DFT results

We ran rev-vdW-DF2 on lone lithium atom on a free-standing one-layer 1H-TaS$_{2}$ membrane with one vacant S column (two S atoms missing) (where it lands, in a periodic sheet of 46 atoms) and found that its work function on the side with the atom is 5.39 eV. We ran ωB97M-V//ωB97X-D3(BJ) on gaseous COCl2 (name: carbonyl chloride) and found that its weight of Cl-centered 3p orbitals in the relaxed anion's excess-electron orbital is 56 %, its weight of C-centered 2s orbitals in the relaxed anion's excess-electron orbital is 23 %, its weight of C-centered 2p orbitals in the relaxed anion's excess-electron orbital is 12 %, its weight of O-centered 2p orbitals in the relaxed anion's excess-electron orbital is 6 % and its rms radius of the anion orbital holding the extra electron after geometry relaxation is 2.0 Å. We ran r2SCAN+rVV10 on polar orthorhombic (Pca21) ZrO2 with Mg on 3.12% of the cation sites and compensating vacancies on 1.56% of the O sites (clamped to the polar phase's (111) plane at +2% biaxial strain, in its own lowest orientation, one quasi-random Zr31MgO63 cell) (remark: not checked against measurements) and found that its pseudocubic short-axis length is 5.103 Å, its intermediate pseudocubic lattice parameter is 5.121 Å and its pseudocubic long-axis length is 5.311 Å. We ran PBEsol on Mo$_{\mathrm{Cu}}$–V$_{\mathrm{Cu}}$ in cubic Cu (Fm$\bar{3}$m, #225) (in the lowest form on its migration path) (remark: a rival form or path lies close; this method missed its lab check) and found that its P$_{min}$, lowest principal value of the elastic dipole tensor P$_{ij}$ (P > 0 for expansion) is 1.0 eV, its intermediate eigenvalue of the elastic dipole tensor (positive for lattice expansion) is 1.0 eV and its P$_{1}$ (elastic dipole principal values ordered P$_{1}$ ≥ P$_{2}$ ≥ P$_{3}$, positive for dilatation of the crystal) is 1.6 eV. When the reaction Ir(cyclo[CCH2CH2CHCHCH2CH2CH])(EtCp)* → Ir(EtCp)* + cyclo[CCH2CH2CHCHCH2CH2CH]* on Ir(111) is calculated with optB88-vdW//rev-vdW-DF2 (remark: this method puts whole depositions too far uphill), the reaction energy with each species adsorbed separately is 0.03 eV. We ran HSE06 on r2SCAN+rVV10 geometries on the Mg-for-Al and O-for-N co-substitution pair at the (10$\bar{1}$0) 180° domain wall of wurtzite-structure AlN (the zigzag inversion boundary IDB*, charge 0, defect at (0.333, 0.667, 0) and (-0.333, 0.333, 0) of the non-polar parent's cell, one defect per 93 Å² of wall) (remark: not checked against measurements) and found that its defect–wall interaction energy, with attraction counted as positive is 0.209 eV and its absolute difference in defect energy between the two domains is 0.000 eV. When Me-amd adsorbed on Al-terminated θ-CuAl2(001) precovered with 8.2 N per nm² (1.46 nm² cell, Me-amd: N,N'-dimethylacetamidinate) is calculated with RPBE//rev-vdW-DF2 (remark: the same calculation in rev-vdW-DF2 missed its lab check on clean surfaces; the surface itself rearranges; the search may have missed a lower arrangement of the layer; may include a further rebuilding of the surface), the formation energy referenced to gas-phase CH$_{4}$, NH$_{3}$ and H$_{2}$ is 4.58 eV and the adsorption energy difference from the bare surface (positive if weaker) is 0.51 eV. We ran HSE06 on V_O–N complex near the a-SiO$_{2}$/a-InGaZnO$_{4}$ interface (1.6 Å into the amorphous SiO2 from interface 1) (remark: one site in one model; not checked against measurements) and found that its N binding energy at fixed charge state q = 0 (free-atom reference, positive = bound) is 5.51 eV, its binding energy of N relative to a free N atom (positive if bound), Fermi level at the VBM of amorphous InGaZnO$_{4}$ is 0.14 eV, its binding energy E$_{b}$ referenced to an isolated N atom, positive for a bound state, for the Fermi level at the middle of the amorphous InGaZnO$_{4}$ band gap is 1.80 eV and its energy required to remove the N atom to a free atom, with the Fermi level at the CBM of amorphous InGaZnO$_{4}$ is 5.14 eV.